Relaxed structures from a DFT study of Mn on Ga's site at the threading edge (a-type) dislocation in GaN (P63mc)

They can include metastable forms and reference structures, such as a clean host or a free molecule. Learned potentials proposed many of the starting structures, and made any amorphous part.

The defect in the dipole's cell (Ga339MnN340, net moment 4 μB), relaxed in r2SCAN:
680
Lattice="27.1075 0 -0.0001 1.6682 27.6389 -0.0003 0 0 10.3674" pbc="T T T"
Ga 19.48 0.197 0.001
Ga 22.839 0.233 0
Ga 16.118 0.288 0
Ga 26.235 0.377 -0.001
Ga 12.718 0.481 0
Ga 2.537 0.55 -0.001
Ga 5.941 0.691 -0.001
Ga 9.314 0.665 0
Ga 13.76 17.235 -0.001
Mn 21.177 19.444 0.042
Ga 18.493 19.74 0.008
Ga 23.832 19.711 0.002
Ga 15.466 19.959 0.001
Ga 12.354 20.101 0
Ga 21.119 22.346 0.046
Ga 24.708 22.521 0.005
Ga 17.571 22.561 0.007
Ga 14.198 22.761 -0.001
Ga 19.434 25.14 0.006
Ga 22.844 25.113 0.006
Ga 16.012 25.343 0.003
Ga 26.272 25.277 0.002
Ga 2.57 25.453 -0.001
Ga 12.625 25.53 0
Ga 9.282 25.615 -0.001
N 18.025 8.427 1.945
N 21.159 8.38 1.944
N 24.297 8.43 1.943
N 14.93 8.565 1.944
N 27.403 8.573 1.942
N 3.318 8.798 1.934
N 11.913 8.779 1.937
N 6.134 9.195 1.885
N 9.096 9.176 1.888
N 19.626 11.174 1.934
N 22.694 11.172 1.934
N 16.587 11.31 1.937
N 25.739 11.306 1.935
N 1.625 11.536 1.935
N 13.598 11.532 1.937
N 4.561 11.83 1.92
N 10.667 11.819 1.922
N 7.618 11.943 1.916
N 21.159 13.916 1.92
N 18.148 14.038 1.927
N 24.175 14.024 1.924
N 15.178 14.29 1.937
N 27.148 14.281 1.934
N 3.02 14.525 1.932
N 12.203 14.525 1.934
N 6.071 14.661 1.931
N 9.159 14.661 1.931
N 19.683 16.723 1.906
N 22.638 16.702 1.9
N 16.756 17.04 1.936
N 25.566 17.018 1.931
N 1.453 17.244 1.937
N 13.764 17.256 1.94
N 4.512 17.385 1.938
N 7.614 17.434 1.939
N 10.712 17.391 1.94
N 21.167 19.544 1.906
N 23.891 19.747 1.928
N 18.429 19.776 1.934
N 26.881 19.946 1.936
N 15.434 19.974 1.94
N 2.876 20.085 1.942
N 12.341 20.106 1.945
N 6.03 20.165 1.945
N 9.195 20.173 1.946
N 19.481 0.173 1.967
N 22.836 0.205 1.966
N 16.122 0.261 1.968
N 26.232 0.342 1.963
N 12.722 0.449 1.967
N 2.535 0.516 1.964
N 9.316 0.643 1.971
N 5.941 0.668 1.97
N 17.839 2.919 1.961
N 21.153 2.89 1.96
N 24.484 2.948 1.96
N 14.497 3.035 1.963
N 0.749 3.082 1.961
N 11.095 3.234 1.968
N 4.168 3.27 1.966
N 7.634 3.444 1.981
N 19.527 5.625 1.954
N 22.787 5.632 1.954
N 16.263 5.698 1.957
N 26.068 5.716 1.955
N 2.286 5.876 1.96
N 12.961 5.85 1.962
N 5.702 6.149 1.971
N 9.558 6.122 1.973
N 21.127 22.338 2.003
N 17.571 22.538 1.97
N 24.711 22.498 1.967
N 14.193 22.744 1.96
N 28.11 22.694 1.956
N 4.325 22.83 1.955
N 7.613 22.89 1.955
N 10.892 22.862 1.957
N 19.438 25.117 1.977
N 22.843 25.09 1.976
N 26.272 25.245 1.965
N 16.015 25.314 1.968
N 2.57 25.422 1.961
N 12.626 25.506 1.964
N 5.941 25.56 1.962
N 9.281 25.594 1.963
Ga 22.579 18.504 2.543
Ga 19.49 2.024 2.591
Ga 16.146 2.11 2.592
Ga 22.827 2.053 2.59
Ga 26.197 2.18 2.591
Ga 12.76 2.296 2.594
Ga 2.494 2.356 2.593
Ga 5.926 2.528 2.597
Ga 9.335 2.505 2.597
Ga 21.157 4.732 2.589
Ga 17.878 4.762 2.589
Ga 24.446 4.788 2.589
Ga 0.661 4.918 2.589
Ga 14.577 4.877 2.59
Ga 4.055 5.109 2.594
Ga 11.203 5.076 2.595
Ga 7.642 5.311 2.633
Ga 16.43 7.537 2.591
Ga 19.577 7.465 2.59
Ga 22.743 7.471 2.589
Ga 25.899 7.553 2.589
Ga 1.901 7.699 2.59
Ga 13.331 7.678 2.592
Ga 4.911 7.91 2.59
Ga 10.319 7.89 2.592
Ga 21.159 10.213 2.587
Ga 18.068 10.262 2.589
Ga 24.254 10.264 2.588
Ga 15.022 10.407 2.589
Ga 27.308 10.413 2.588
Ga 3.196 10.638 2.584
Ga 12.031 10.624 2.586
Ga 6.114 10.984 2.584
Ga 9.114 10.971 2.585
Ga 19.623 12.996 2.584
Ga 22.695 12.993 2.583
Ga 16.593 13.144 2.586
Ga 25.732 13.137 2.584
Ga 1.606 13.379 2.584
Ga 13.616 13.378 2.586
Ga 4.579 13.642 2.587
Ga 10.646 13.634 2.588
Ga 7.615 13.743 2.587
Ga 21.156 15.719 2.573
Ga 24.185 15.841 2.575
Ga 18.136 15.858 2.578
Ga 15.192 16.134 2.587
Ga 27.134 16.123 2.584
Ga 3.021 16.352 2.587
Ga 12.201 16.354 2.589
Ga 6.074 16.48 2.588
Ga 9.153 16.48 2.589
Ga 19.742 18.53 2.55
Ga 16.864 18.883 2.591
Ga 25.454 18.857 2.587
Ga 1.366 19.078 2.586
Ga 13.847 19.092 2.589
Ga 4.472 19.214 2.587
Ga 10.75 19.221 2.588
Ga 7.614 19.262 2.588
Ga 19.23 21.493 2.58
Ga 23.044 21.452 2.576
Ga 26.483 21.746 2.579
Ga 15.809 21.781 2.582
Ga 2.703 21.909 2.584
Ga 12.506 21.933 2.586
Ga 5.984 21.995 2.586
Ga 9.243 22.004 2.587
Ga 21.136 24.197 2.595
Ga 24.598 24.329 2.588
Ga 17.679 24.374 2.589
Ga 28.018 24.521 2.588
Ga 14.276 24.579 2.589
Ga 4.285 24.663 2.588
Ga 7.616 24.727 2.589
Ga 10.933 24.7 2.589
Ga 22.83 26.95 2.592
Ga 19.455 26.978 2.592
Ga 26.231 27.084 2.591
Ga 16.053 27.159 2.592
Ga 2.533 27.257 2.591
Ga 5.932 27.405 2.591
Ga 9.29 27.443 2.592
Ga 12.652 27.353 2.592
Ga 7.609 8.458 2.716
N 21.158 4.747 4.547
N 17.881 4.776 4.548
N 24.444 4.806 4.546
N 0.655 4.94 4.548
N 16.437 7.532 4.536
N 19.579 7.465 4.537
N 22.741 7.472 4.536
N 25.891 7.551 4.534
N 1.881 7.688 4.529
N 13.35 7.664 4.532
N 4.875 7.884 4.519
N 10.353 7.862 4.522
N 7.608 8.161 4.508
N 18.063 10.249 4.53
N 21.159 10.204 4.529
N 24.259 10.252 4.529
N 15.014 10.386 4.53
N 27.317 10.394 4.528
N 3.205 10.618 4.525
N 12.021 10.602 4.527
N 6.128 10.942 4.502
N 9.099 10.926 4.504
N 19.614 12.978 4.52
N 22.702 12.977 4.519
N 16.573 13.118 4.525
N 25.751 13.113 4.522
N 1.623 13.357 4.527
N 13.599 13.353 4.529
N 4.595 13.618 4.52
N 10.63 13.609 4.521
N 7.615 13.722 4.516
N 21.155 15.693 4.5
N 18.108 15.822 4.51
N 24.212 15.806 4.505
N 15.179 16.111 4.53
N 27.146 16.101 4.527
N 3.032 16.334 4.528
N 12.189 16.334 4.53
N 6.079 16.467 4.528
N 9.148 16.466 4.528
N 22.642 18.437 4.461
N 19.675 18.46 4.469
N 25.454 18.838 4.525
N 16.863 18.862 4.531
N 1.366 19.065 4.534
N 13.847 19.078 4.537
N 4.473 19.209 4.536
N 10.75 19.214 4.538
N 7.614 19.259 4.537
N 2.7 21.922 4.548
N 12.51 21.942 4.55
N 5.983 22.007 4.546
N 9.245 22.014 4.547
N 19.49 2.045 4.555
N 16.145 2.134 4.556
N 22.829 2.077 4.554
N 26.198 2.212 4.552
N 12.757 2.326 4.559
N 2.495 2.389 4.557
N 9.331 2.528 4.568
N 5.927 2.553 4.567
N 14.582 4.894 4.55
N 4.05 5.135 4.557
N 11.206 5.1 4.559
N 7.638 5.323 4.592
N 19.216 21.521 4.567
N 23.062 21.488 4.563
N 15.813 21.791 4.555
N 26.48 21.76 4.552
N 21.135 24.199 4.576
N 17.676 24.406 4.561
N 24.6 24.366 4.559
N 14.274 24.605 4.556
N 28.019 24.553 4.553
N 4.286 24.689 4.552
N 7.618 24.748 4.552
N 10.932 24.72 4.553
N 19.454 26.998 4.563
N 22.83 26.971 4.562
N 26.234 27.119 4.556
N 16.049 27.19 4.559
N 2.536 27.292 4.555
N 5.935 27.433 4.557
N 12.648 27.381 4.559
N 9.29 27.467 4.559
Ga 19.48 0.197 5.184
Ga 22.838 0.233 5.183
Ga 16.118 0.287 5.184
Ga 26.235 0.378 5.183
Ga 12.718 0.481 5.184
Ga 2.537 0.55 5.183
Ga 5.941 0.691 5.183
Ga 9.314 0.666 5.183
Ga 17.839 2.939 5.181
Ga 21.154 2.911 5.181
Ga 24.485 2.973 5.18
Ga 0.749 3.113 5.18
Ga 14.496 3.06 5.181
Ga 4.168 3.305 5.18
Ga 11.094 3.266 5.18
Ga 7.633 3.455 5.182
Ga 19.529 5.635 5.178
Ga 22.787 5.642 5.177
Ga 16.268 5.706 5.177
Ga 26.064 5.728 5.175
Ga 2.279 5.888 5.17
Ga 12.968 5.859 5.172
Ga 9.556 6.146 5.169
Ga 5.704 6.178 5.168
Ga 18.026 8.419 5.18
Ga 21.159 8.376 5.179
Ga 24.297 8.424 5.178
Ga 14.933 8.549 5.18
Ga 27.4 8.56 5.178
Ga 3.309 8.776 5.177
Ga 11.921 8.756 5.179
Ga 6.164 9.139 5.156
Ga 9.063 9.118 5.158
Ga 19.621 11.16 5.179
Ga 22.698 11.159 5.178
Ga 16.576 11.289 5.179
Ga 25.75 11.287 5.178
Ga 1.636 11.514 5.176
Ga 13.587 11.508 5.177
Ga 4.58 11.802 5.173
Ga 10.647 11.79 5.174
Ga 7.617 11.919 5.171
Ga 21.158 13.895 5.174
Ga 18.13 14.009 5.178
Ga 24.192 13.998 5.176
Ga 15.161 14.265 5.177
Ga 27.164 14.258 5.175
Ga 3.037 14.503 5.178
Ga 12.185 14.501 5.179
Ga 6.078 14.646 5.178
Ga 9.151 14.645 5.178
Ga 19.662 16.671 5.17
Ga 22.658 16.654 5.165
Ga 16.747 17.017 5.177
Ga 25.573 16.997 5.174
Ga 1.461 17.226 5.18
Ga 13.755 17.237 5.182
Ga 4.517 17.375 5.181
Ga 7.613 17.427 5.181
Ga 10.706 17.379 5.182
Ga 18.46 19.749 5.18
Ga 23.857 19.724 5.173
Ga 26.867 19.938 5.183
Ga 15.446 19.963 5.186
Ga 2.87 20.085 5.182
Ga 12.345 20.103 5.184
Ga 6.028 20.168 5.182
Ga 9.196 20.174 5.182
Ga 21.126 22.328 5.224
Ga 24.709 22.527 5.185
Ga 17.571 22.564 5.187
Ga 28.106 22.718 5.181
Ga 4.324 22.849 5.181
Ga 14.196 22.763 5.182
Ga 7.614 22.906 5.181
Ga 10.894 22.877 5.182
Ga 19.435 25.137 5.19
Ga 22.844 25.111 5.189
Ga 16.012 25.344 5.186
Ga 26.274 25.279 5.185
Ga 2.571 25.455 5.183
Ga 12.624 25.531 5.183
Ga 5.943 25.586 5.182
Ga 9.281 25.616 5.183
Ga 21.166 19.191 5.273
N 22.835 0.204 7.15
N 26.232 0.342 7.147
N 2.535 0.516 7.148
N 17.839 2.919 7.145
N 21.153 2.89 7.144
N 24.483 2.947 7.143
N 14.497 3.035 7.147
N 0.749 3.082 7.145
N 19.527 5.625 7.138
N 22.787 5.631 7.137
N 16.263 5.698 7.141
N 26.068 5.716 7.139
N 12.961 5.85 7.145
N 2.286 5.876 7.143
N 18.025 8.427 7.128
N 21.159 8.38 7.127
N 24.297 8.43 7.127
N 14.93 8.565 7.128
N 27.403 8.573 7.126
N 3.318 8.797 7.117
N 11.913 8.779 7.121
N 6.134 9.195 7.069
N 9.096 9.176 7.072
N 19.626 11.174 7.118
N 22.694 11.171 7.117
N 16.587 11.309 7.121
N 25.739 11.305 7.119
N 1.626 11.536 7.119
N 13.598 11.532 7.121
N 4.561 11.83 7.104
N 10.667 11.819 7.106
N 7.618 11.943 7.1
N 21.159 13.915 7.103
N 18.146 14.036 7.112
N 24.177 14.022 7.109
N 15.178 14.289 7.12
N 27.148 14.281 7.118
N 3.02 14.525 7.116
N 12.203 14.524 7.118
N 6.071 14.661 7.114
N 9.159 14.661 7.115
N 19.68 16.717 7.088
N 22.643 16.694 7.081
N 16.757 17.04 7.119
N 25.565 17.018 7.114
N 1.453 17.244 7.121
N 13.764 17.256 7.123
N 4.512 17.385 7.122
N 7.614 17.434 7.123
N 10.712 17.391 7.124
N 21.171 19.489 7.067
N 18.428 19.78 7.113
N 23.896 19.754 7.104
N 26.885 19.947 7.123
N 15.431 19.975 7.128
N 2.877 20.085 7.127
N 12.34 20.106 7.13
N 6.03 20.165 7.129
N 9.195 20.173 7.13
N 14.192 22.745 7.143
N 28.111 22.694 7.14
N 4.325 22.83 7.139
N 7.613 22.89 7.139
N 10.892 22.862 7.141
N 26.272 25.245 7.149
N 2.57 25.422 7.145
N 12.626 25.506 7.148
N 5.941 25.56 7.145
N 9.281 25.594 7.147
N 19.481 0.172 7.151
N 16.123 0.259 7.151
N 12.722 0.449 7.151
N 9.316 0.643 7.154
N 5.941 0.668 7.153
N 11.096 3.234 7.152
N 4.168 3.27 7.15
N 7.634 3.444 7.165
N 5.702 6.149 7.155
N 9.558 6.122 7.157
N 21.13 22.321 7.184
N 17.569 22.54 7.152
N 24.713 22.5 7.15
N 19.439 25.114 7.16
N 22.842 25.087 7.159
N 16.015 25.314 7.152
Ga 19.727 18.526 7.735
Ga 22.601 18.497 7.725
Ga 19.49 2.023 7.775
Ga 16.147 2.11 7.775
Ga 22.827 2.052 7.774
Ga 26.197 2.18 7.775
Ga 12.76 2.296 7.777
Ga 2.494 2.356 7.777
Ga 5.926 2.529 7.78
Ga 9.335 2.505 7.781
Ga 21.157 4.732 7.773
Ga 17.878 4.762 7.773
Ga 24.446 4.788 7.772
Ga 0.661 4.918 7.773
Ga 14.577 4.877 7.774
Ga 4.055 5.109 7.777
Ga 11.203 5.076 7.779
Ga 7.642 5.311 7.817
Ga 16.43 7.537 7.775
Ga 19.577 7.465 7.773
Ga 22.743 7.47 7.773
Ga 25.899 7.552 7.773
Ga 1.901 7.699 7.774
Ga 13.331 7.678 7.776
Ga 4.911 7.91 7.774
Ga 10.319 7.89 7.776
Ga 21.159 10.212 7.771
Ga 18.068 10.262 7.773
Ga 24.254 10.264 7.772
Ga 15.022 10.406 7.773
Ga 27.309 10.412 7.772
Ga 3.196 10.638 7.768
Ga 12.031 10.624 7.77
Ga 6.114 10.984 7.768
Ga 9.114 10.971 7.769
Ga 19.623 12.995 7.768
Ga 22.694 12.992 7.766
Ga 16.592 13.143 7.77
Ga 25.733 13.136 7.768
Ga 1.607 13.379 7.767
Ga 13.616 13.378 7.769
Ga 4.579 13.642 7.77
Ga 10.646 13.634 7.771
Ga 7.615 13.743 7.77
Ga 21.156 15.718 7.756
Ga 24.187 15.838 7.763
Ga 18.135 15.856 7.766
Ga 15.192 16.135 7.769
Ga 27.134 16.123 7.766
Ga 3.021 16.352 7.771
Ga 12.201 16.354 7.772
Ga 6.074 16.48 7.772
Ga 9.153 16.48 7.772
Ga 16.865 18.884 7.769
Ga 25.455 18.858 7.764
Ga 1.368 19.077 7.771
Ga 13.846 19.092 7.774
Ga 4.473 19.214 7.771
Ga 10.75 19.221 7.773
Ga 7.614 19.262 7.772
Ga 19.222 21.497 7.756
Ga 23.054 21.455 7.753
Ga 26.485 21.747 7.762
Ga 15.808 21.782 7.765
Ga 2.704 21.909 7.767
Ga 12.506 21.933 7.77
Ga 5.984 21.995 7.77
Ga 9.243 22.004 7.771
Ga 21.136 24.188 7.773
Ga 24.599 24.33 7.772
Ga 17.678 24.375 7.773
Ga 28.018 24.521 7.772
Ga 14.276 24.58 7.773
Ga 4.285 24.663 7.772
Ga 7.616 24.727 7.773
Ga 10.933 24.7 7.773
Ga 22.83 26.948 7.775
Ga 19.456 26.976 7.775
Ga 26.231 27.084 7.775
Ga 16.053 27.159 7.776
Ga 2.533 27.257 7.775
Ga 5.932 27.405 7.775
Ga 9.29 27.443 7.775
Ga 12.652 27.353 7.776
Ga 7.609 8.458 7.899
N 22.559 18.454 9.64
N 19.49 2.045 9.739
N 16.145 2.134 9.74
N 22.829 2.077 9.737
N 26.198 2.212 9.736
N 12.757 2.326 9.743
N 2.495 2.389 9.741
N 21.158 4.748 9.73
N 17.881 4.777 9.732
N 24.444 4.806 9.73
N 0.655 4.94 9.732
N 14.582 4.894 9.734
N 4.049 5.135 9.741
N 11.207 5.1 9.743
N 16.437 7.533 9.72
N 19.579 7.466 9.72
N 22.741 7.473 9.72
N 25.891 7.551 9.717
N 1.881 7.689 9.713
N 13.35 7.665 9.716
N 4.875 7.884 9.703
N 10.354 7.863 9.706
N 7.607 8.161 9.692
N 18.063 10.249 9.714
N 21.159 10.204 9.713
N 24.259 10.253 9.712
N 15.015 10.388 9.714
N 27.315 10.396 9.712
N 3.205 10.618 9.708
N 12.022 10.602 9.711
N 6.128 10.942 9.686
N 9.099 10.927 9.688
N 19.615 12.978 9.704
N 22.701 12.976 9.702
N 16.579 13.124 9.709
N 25.746 13.119 9.707
N 1.622 13.357 9.71
N 13.601 13.354 9.713
N 4.594 13.619 9.703
N 10.631 13.61 9.705
N 7.615 13.722 9.7
N 21.155 15.686 9.682
N 18.13 15.838 9.699
N 24.192 15.821 9.694
N 15.186 16.112 9.713
N 27.14 16.102 9.71
N 3.029 16.335 9.712
N 12.193 16.335 9.714
N 6.078 16.467 9.712
N 9.149 16.467 9.712
N 19.767 18.48 9.655
N 25.421 18.833 9.707
N 16.9 18.858 9.714
N 1.352 19.064 9.719
N 13.862 19.077 9.722
N 4.469 19.208 9.721
N 10.755 19.214 9.722
N 7.614 19.259 9.721
N 19.225 21.518 9.747
N 23.05 21.478 9.746
N 15.817 21.788 9.738
N 26.476 21.757 9.735
N 2.698 21.92 9.731
N 12.512 21.941 9.733
N 5.983 22.006 9.73
N 9.245 22.013 9.731
N 17.677 24.403 9.745
N 24.597 24.361 9.743
N 14.275 24.603 9.74
N 28.017 24.551 9.737
N 4.286 24.688 9.736
N 7.618 24.747 9.736
N 10.933 24.719 9.737
N 19.454 26.999 9.746
N 22.83 26.972 9.745
N 26.233 27.117 9.739
N 16.049 27.189 9.743
N 2.536 27.291 9.738
N 5.934 27.433 9.741
N 12.648 27.38 9.743
N 9.29 27.466 9.742
N 9.331 2.528 9.751
N 5.927 2.552 9.751
N 7.638 5.323 9.776
N 21.135 24.204 9.755
Ga 6.164 9.139 10.34
Ga 9.063 9.119 10.342
Ga 17.839 2.94 10.365
Ga 21.154 2.911 10.364
Ga 24.485 2.973 10.364
Ga 0.749 3.113 10.363
Ga 14.496 3.06 10.364
Ga 4.168 3.304 10.363
Ga 11.094 3.266 10.364
Ga 7.633 3.455 10.366
Ga 19.529 5.635 10.362
Ga 22.787 5.643 10.361
Ga 16.268 5.707 10.36
Ga 26.064 5.728 10.359
Ga 2.279 5.889 10.354
Ga 12.968 5.859 10.356
Ga 9.556 6.146 10.353
Ga 5.704 6.178 10.352
Ga 18.026 8.42 10.363
Ga 21.159 8.377 10.362
Ga 24.297 8.424 10.362
Ga 14.934 8.55 10.364
Ga 27.399 8.561 10.362
Ga 3.309 8.776 10.361
Ga 11.921 8.756 10.363
Ga 19.621 11.161 10.362
Ga 22.698 11.159 10.361
Ga 16.578 11.293 10.363
Ga 25.748 11.29 10.361
Ga 1.635 11.514 10.359
Ga 13.588 11.508 10.361
Ga 4.58 11.802 10.356
Ga 10.647 11.79 10.357
Ga 7.617 11.919 10.355
Ga 21.159 13.894 10.358
Ga 18.137 14.019 10.36
Ga 24.185 14.006 10.359
Ga 15.163 14.266 10.361
Ga 27.163 14.258 10.359
Ga 3.036 14.503 10.361
Ga 12.187 14.502 10.363
Ga 6.078 14.646 10.361
Ga 9.151 14.645 10.362
Ga 19.692 16.696 10.356
Ga 22.63 16.678 10.351
Ga 16.756 17.013 10.364
Ga 25.566 16.993 10.361
Ga 1.457 17.225 10.365
Ga 4.516 17.374 10.365
Ga 7.614 17.426 10.365
Ga 10.708 17.379 10.366
Ga 26.85 19.934 10.366
Ga 2.863 20.083 10.365
Ga 6.027 20.167 10.365
Ga 9.199 20.173 10.366
Ga 28.104 22.715 10.365
Ga 4.323 22.848 10.365
Ga 7.614 22.905 10.365
Ga 10.895 22.876 10.366
Ga 5.943 25.585 10.366
